DFT results

When a C atom (bonded to O and Mo; one of 6 alike) of intact adsorbed Mo(CO)6 on amorphous HfO2 with 6.7 F per nm² (coverage 0.84 per nm²) is calculated with r2SCAN+rVV10 (remark: one small patch, and a learned potential made the glass; the surface is metastable, as it has a lower form), the interatomic distance between bonded C and O atoms is 1.14 angstrom, the interatomic distance between bonded C and Mo atoms is 2.07 angstrom and the perpendicular height above the outermost heavy atom of the adsorbate-free substrate is 3.0 angstrom.